(112̄0)-oriented ordered Si₀.₅Ge₀.₂₅Sn₀.₂₅ surface (P3m1, no. 156), 6.1 Å film, hydrogen-capped by DFT (PBEsol) → ionization energy 5.0 eV
HfZr₂TiN₂ (Amm2, no. 38) by PET-OMAD-S (machine-learned potential) (remark: without LO-TO splitting) → highest zone-center phonon 592 cm⁻¹